With GGA-PBEsol, we obtain for ScAl3N4 in #8 a reciprocal of the direction-averaged inverse hole effective mass of 2.891 m0.
With vdW-DF-C09, we obtain for Nb3MoS8 in #25 (+1% uniaxial strain along [001]) an average volume per atom of 18.6 A^3/atom.
With PW91, we obtain for TiNb3Co4 in P4/mmm a theoretical VBM–CBM gap of 0.00 eV.
With r2SCAN+D3(BJ), we obtain for GaB3N3P in P3m1 (remark: doubtful) an effective mass of electrons of 0.43 m0.
With GGA-PBEsol, we obtain for W2CrMoO12 in #44 (at 16 GPa) an average volume per atom of 12.4 A^3/atom.
Calculations on Ga2AlAs3 in #156 (-2.25% biaxial strain in the (0001) plane, other dimensions held) with rSCAN yield an effective mass of electrons of 0.28 m0.
Calculations on Mg2TiZrO6 in #124 with r²SCAN yield a theoretical minimum direct band gap of 3.145 eV.
With PBE+D3(BJ), we obtain for Bi2Se in #164 (+3.6% uniaxial strain along [11-20]) a lattice parameter a of 4.169 Å, a unit cell dimension c of 23.77 Å, a mass density of 9.011 g/cm³, an average nearest-neighbour interatomic distance of 3.020 Å, a d_min(Se–first shell) of 2.935 Å and a d_max from Se to its first coordination shell of 3.239 Å.
Calculations on VHfCN in #123 with GGA-PBE yield a mass density of 9.859 g/cm³, an average nearest-neighbour interatomic distance of 2.159 Å, a lattice parameter a of 3.157 Å, a unit cell dimension c of 4.318 Å and an average nearest-neighbor distance at the 6-coordinate V site of 2.208 Å.
With r²SCAN, we obtain for Zr2Rh4AlPb in #166 an average volume per atom of 16.8 A^3/atom.
Calculations on Al3Ta3N8 in #174 (at 15 GPa) with PET-OMAD-S (machine-learned potential) yield an average volume per atom of 12.6 A^3/atom.
Calculations on an atomically thin sheet of MoWTe4 (-1.5% biaxial strain in its plane) with GGA-PBE yield an electron affinity (EA) of 3.52 eV.
Calculations on SrCa2F6 in I4/mmm with GGA-PBEsol yield an effective mass of electrons of 0.55 m0.
As measured, unstrained WO3 (P21/c) has a smallest direct gap of 3.5 eV (direct optical gap, photoelectrochemical). With GGA-PBE, we obtain for gamma-tungsten(VI) oxide (+0.8% biaxial strain in the (001) plane) a theoretical minimum direct band gap of 1.275 eV.
Calculations on SnSiGe2 in #156 (-1.2% uniaxial strain along [11-20]) with GFN1-xTB (tight binding) yield a lowest zone-center optical phonon frequency (negative if imaginary) of 27.83 cm⁻¹.
Calculations on LuZn4FeO7 in #194 with PBE+U yield a largest on-site spin moment of 4.320 μ_B.
With rSCAN, we obtain for BaAl2SnO6 in P4/mmm (remark: doubtful: it includes the strain energy of another functional's geometry) an E_f of -2.52 eV atom⁻¹.
Calculations on TaWMo2Si8 in #47 (+0.75% biaxial strain in the (100) plane) with r²SCAN yield a lattice parameter a of 3.198 Å, a b lattice parameter of 6.503 Å, a unit cell dimension c of 7.963 Å, a mass density of 7.836 g/cm³, an average nearest-neighbour interatomic distance of 2.619 Å and a d_min(Si–first shell) of 2.588 Å.
With SevenNet-0 (machine-learned potential), we obtain for Ba2RuPbO6 in #123 (+2.4% uniaxial strain along [100]) an average volume per atom of 15.5 A^3/atom.
With PET-OMAD-S (machine-learned potential), we obtain for In3AlN4 in #12 (-1% uniaxial strain along [001]) a strain energy per atom of 0.705 meV/atom and an applied uniaxial stress (σ > 0 for tension) of -2.008 GPa.
With HSE03, we obtain for HfWO5 in #31 (on the lattice of TiWO5) a theoretical VBM–CBM gap of 1.98 eV.
Calculations on CsKPtF6 in #216 (+1% uniaxial strain along [111]) with PET-MAD-S 1.6 (machine-learned potential) yield an average volume per atom of 18.5 A^3/atom.
Calculations on In2GaSb3 in #9 with SevenNet-0 (machine-learned potential) yield a Voigt–Reuss–Hill shear modulus of 12.94 GPa, a Hill Young's modulus E_H of 34.73 GPa, a Poisson's ratio (Hill) of 0.342, an empirically estimated Vickers hardness of 1.953 GPa, a longitudinal sound velocity v_l (polycrystalline) of 3.172 km s⁻¹ and a polycrystalline transverse sound velocity of 1.554 km s⁻¹.
With LDA, we obtain for AlB5As6 in #38 (remark: doubtful: it includes the strain energy of another functional's geometry) an E_f of 0.51 eV atom⁻¹.